DFT results

rev-vdW-DF2//r2SCAN+rVV10 predicts that the reaction [C6H15O3Si]* + Hf(OtBu)4 → OtBu* + [C6H15O3Si]Hf(OtBu)3* (Hf(OtBu)4 = tetrakis(tert-butoxo)hafnium) at a full inhibitor layer of trimethoxy(propyl)silane (bound by Si(nPr)(OMe)3 → SiC6H15O3* + ½ H2; 1.9 per nm²) on clean ruthenium (0001) surface (lateral cell area: 1.57 nm²) (remark: not checked against measurements; a structure isn't fully relaxed; from a constrained structure, not a true saddle) has a TS energy relative to separated reactants of 2.36 eV and an E_a from the adsorbed state of 3.18 eV.
r2SCAN+rVV10 predicts that the reaction SiH2I2 → SiH2I* + I* at a full inhibitor layer of aniline (bound by aniline → C6H6N* + ½ H2; 5.4 per nm²), less one molecule per cell, on clean copper (111) surface (lateral cell area: 1.48 nm²) (remark: not checked against measurements; the top may be a constrained point on the way into the layer) has a TS energy relative to separated reactants of 0.02 eV.
rev-vdW-DF2//r2SCAN+rVV10 gives the reaction O-H* + Mo(NtBu)2(NMe2)2 → O-Mo(NtBu)2(NMe2)* + HNMe2 (Mo(NtBu)2(NMe2)2 = bis(tert-butylimido)bis(dimethylamido)molybdenum) at a full inhibitor layer of ethanol (bound by EtOH + OH* → C2H5O* + H2O; 5.4 per nm²), less one molecule per cell, on amorphous Al2O3 with 7.2 OH per nm² (1.11 nm² cell) (remark: not checked against measurements; one patch of a glass that a learned potential made; the slab has a lower form; the top may be a constrained point on the way into the layer) a TS energy relative to separated reactants of 1.38 eV and a ΔE_TS = E_TS(with inhibitor) − E_TS(without inhibitor), best site on each surface of 2.27 eV.
PBE0-D3(BJ) on r2SCAN+rVV10 geometries predicts that the reaction Si-Si + HF → Si-F + H-Si of one molecule with one Si-Si bond in amorphous Si40O70 (SiOₓ, x = 1.75) (lowest value found among bonds of this type) (remark: barely checked against measurements; the glass is a bond-switching model; probably about 0.2 eV too low, to judge by coupled cluster on molecules; a higher saddle may lie on the way) has an energy of the transition state with respect to the separated reactants (free molecule and glass) of 1.32 eV.
r2SCAN+rVV10 gives the reaction Mo(CO)6 → Mo(CO)5* + CO at a full inhibitor layer of trimethoxy(propyl)silane (bound by Si(nPr)(OMe)3 + H* → SiC5H13O2* + CH4O; 2.8 per nm²), less one molecule per cell, on amorphous SiO2 with 4.1 OH/nm² (lateral cell area: 1.45 nm²) (remark: not checked against measurements; one patch of a glass that a learned potential made; the slab has a lower form) a TS energy relative to separated reactants of 0.44 eV, an E_a from the adsorbed state of 1.18 eV, a ΔE_TS = E_TS(with inhibitor) − E_TS(without inhibitor), best site on each surface of 0.07 eV, a final-state energy with products adsorbed, relative to reactants at infinite separation of 0.13 eV and a ΔE_r for non-interacting reactants going to non-interacting products of 0.14 eV.
optB88-vdW//r2SCAN+rVV10 predicts that the reaction [CH3O3S]* + Mo(CO)6 → [CH3O3S]Mo(CO)5* + CO at a full inhibitor layer of methanesulfonic acid (bound by MeSO3H → CH3SO3* + ½ H2; 6.1 per nm²), less one molecule per cell, on clean tungsten (110) surface (lateral cell area: 1.48 nm²) (remark: not checked against measurements) has a TS energy relative to separated reactants of 0.83 eV, an E_a from the adsorbed state of 1.36 eV, a final-state energy with products adsorbed, relative to reactants at infinite separation of -0.06 eV and a ΔE_r for non-interacting reactants going to non-interacting products of 0.19 eV.
rev-vdW-DF2//r2SCAN+rVV10 predicts that the reaction [O]* + Mo(CO)6 → [O]Mo(CO)5* + CO at a full inhibitor layer of CF3COOH (bound by CF3COOH → C2OF3* + O* + ½ H2; 3.9 per nm²) on clean molybdenum (110) surface (lateral cell area: 1.54 nm²) (remark: not checked against measurements) has a TS energy relative to separated reactants of 1.81 eV, an E_a from the adsorbed state of 2.28 eV, a final-state energy with products adsorbed, relative to reactants at infinite separation of 1.02 eV and a ΔE_r for non-interacting reactants going to non-interacting products of 1.10 eV.
HSE06-D3(BJ)//r2SCAN+rVV10 predicts that the reaction O-H* + HfCl4 → O-HfCl3* + HCl at a full inhibitor layer of (dimethylamino)trimethylsilane (bound by SiMe3(NMe2) + H* → SiC3H9* + C2H7N; 3.4 per nm²), less one molecule per cell, on amorphous TiO2 with 4.1 OH/nm² (lateral cell area: 1.46 nm²) (remark: not checked against measurements; one patch of a glass that a learned potential made) has a TS energy relative to separated reactants of -0.96 eV, an E_a from the adsorbed state of 0.98 eV, a ΔE_TS = E_TS(with inhibitor) − E_TS(without inhibitor), best site on each surface of 0.71 eV, a final-state energy with products adsorbed, relative to reactants at infinite separation of -1.22 eV and a ΔE_r for non-interacting reactants going to non-interacting products of -0.96 eV.
optB88-vdW//r2SCAN+rVV10 gives the reaction O-[C3H9Si]* + Ru(EtCp)2 → O-Ru(EtCp)* + [C3H9Si]EtCp (Ru(EtCp)2 = bis(ethylcyclopentadienyl)ruthenium) at a full inhibitor layer of (dimethylamino)trimethylsilane (bound by SiMe3(NMe2) + H* → SiC3H9* + C2H7N; 3.4 per nm²), less one molecule per cell, on amorphous InGaZnO4 with 6.9 OH/nm² (lateral cell area: 1.16 nm²) (remark: not checked against measurements; from a constrained structure, not a true saddle; one patch of a glass that a learned potential made; the slab has a lower form) a TS energy relative to separated reactants of 4.75 eV and an E_a from the adsorbed state of 5.76 eV.
r2SCAN+rVV10 gives the reaction Hf(NMe2)4 → HfC8H24N4(H)* (in which the surface's O-H bond parts, with what it took from the surface in brackets; Hf(NMe2)4 = tetrakis(dimethylamido)hafnium) at a full inhibitor layer of (dimethylamino)trimethylsilane (bound by SiMe3(NMe2) + H* → SiC3H9* + C2H7N; 2.5 per nm²), less one molecule per cell, on amorphous HfO2 with 6.7 OH/nm² (lateral cell area: 1.19 nm²) (remark: not checked against measurements; from a constrained structure, not a true saddle; one patch of a glass that a learned potential made) a TS energy relative to separated reactants of -0.86 eV, an E_a from the adsorbed state of 0.18 eV and a ΔE_TS = E_TS(with inhibitor) − E_TS(without inhibitor), best site on each surface of 1.59 eV.
rev-vdW-DF2//r2SCAN+rVV10 gives the reaction N-H* + Hf(NO3)4 → N-Hf(NO3)3* + HNO3 at a full inhibitor layer of acetic acid (bound by AcOH + NH2* → C2H3O2* + NH3; 4.3 per nm²), less one molecule per cell, on a-Si3N4 with an areal density of 4.3 per nm² for NH2 and 4.3 per nm² for NH (lateral cell area: 1.16 nm²) (remark: not checked against measurements; its edge-sharing tetrahedra may be unusually reactive; one patch of a glass that a learned potential made; the slab has a lower form) a TS energy relative to separated reactants of 0.20 eV, an E_a from the adsorbed state of 1.27 eV, a ΔE_TS = E_TS(with inhibitor) − E_TS(without inhibitor), best site on each surface of 0.76 eV, a final-state energy with products adsorbed, relative to reactants at infinite separation of -0.59 eV and a ΔE_r for non-interacting reactants going to non-interacting products of -0.10 eV.
rev-vdW-DF2//r2SCAN+rVV10 predicts that the reaction O-H* + HfCl4 → O-HfCl3* + HCl at a full inhibitor layer of acetylacetone (enol) (bound by Hacac + OH* → C5H7O2* + H2O; 3.0 per nm²) on monoclinic ZrO2(-111), hydroxylated (4.5 bridging OH per nm²) (lateral cell area: 1.33 nm²) (remark: not checked against measurements; from a constrained structure, not a true saddle) has a TS energy relative to separated reactants of 0.49 eV, an E_a from the adsorbed state of 0.81 eV and a ΔE_TS = E_TS(with inhibitor) − E_TS(without inhibitor), best site on each surface of 2.45 eV.
HSE06-D3(BJ)//r2SCAN+rVV10 gives the reaction [C4H9O3P]H* + MoO2Cl2 → [C4H9O3P]MoO2Cl* + HCl at a full inhibitor layer of butylphosphonic acid (bound by BuPO3H2 + OH* → PC4H10O3* + H2O; 4.7 per nm²) on amorphous Ta2O5 with 4.7 OH per nm² (1.27 nm² cell) (remark: not checked against measurements; one patch of a glass that a learned potential made; the slab has a lower form) a TS energy relative to separated reactants of 0.60 eV, an E_a from the adsorbed state of 1.18 eV, a final-state energy with products adsorbed, relative to reactants at infinite separation of 0.53 eV and a ΔE_r for non-interacting reactants going to non-interacting products of 0.12 eV.
rev-vdW-DF2//r2SCAN+rVV10 gives the ligand transfer O* + SOCl2 → O-SOCl* + Cl*, which hands Cl to a top Cu atom (originally bonded to 1 O) on bare Cu2O(111) (1.24 nm² cell) (remark: not checked against measurements; a higher saddle may lie on the way; a lower path may exist; the path was followed in a higher electronic state; the saddle covers only a later part of the step; the saddle may be that of another motion) a TS energy relative to separated reactants of -1.57 eV.
r2SCAN+rVV10 gives the reaction Ru(dmbd)(CO)3 → Ru(dmbd)(CO)2* + CO* (Ru(dmbd)(CO)3 = tricarbonyl(2,3-dimethylbutadiene)ruthenium) at a full inhibitor layer of butanethiol (bound by BuSH → C4H9S* + ½ H2; 5.6 per nm²) on bare TiN(100) slab (lateral cell area: 1.78 nm²) (remark: not checked against measurements; from a constrained structure, not a true saddle; the inhibitors move aside, over an unknown barrier; the reference layer relaxed to a lower form) a TS energy relative to separated reactants of 5.64 eV and a ΔE_TS = E_TS(with inhibitor) − E_TS(without inhibitor), best site on each surface of 6.63 eV.
rev-vdW-DF2//r2SCAN+rVV10 gives the reaction SiMe2(NMe2)2 → SiMe2(NMe2)* + NMe2* (SiMe2(NMe2)2 = bis(dimethylamino)dimethylsilane) on Mo native oxide, modeled as a-MoO3 with 4.1 OH/nm² (lateral cell area: 1.46 nm²) (remark: r2SCAN+rVV10 missed its lab check on barriers; a structure isn't fully relaxed; one patch of a glass that a learned potential made) a TS energy relative to separated reactants of 0.01 eV.